Q: What does DFT-PBEsol give for neutral antisite Pd on the Si sublattice (next to 1 Ir, 4 Ni and 4 Pd) in IrPdNi2Si2 (space group P4mm) (24 atoms per supercell, pure elements as reference)?
A: The formation energy is 3.9 eV.

Task: estimate the DFT (r2SCAN) result for a neutral H interstitial defect in TiNb2Cu (space group P4mm) (32 atoms per supercell, pure elements as reference).
Answer: formation energy -0.5 eV

Q: What does hybrid DFT (HSE06) give for a (311) slab of L12 CrPt3 (space group Pm-3m) (t_film = 4.7 Å)?
A: The total magnetic moment per atom is 0.8 μB/atom.

Task: estimate the r²SCAN+D3(BJ) result for a neutral Pd vacancy defect (site 2 of 4) in Mg2TiPd9 (space group P4/mmm) (48 atoms per supercell, pure elements as reference).
Answer: formation energy 1.6 eV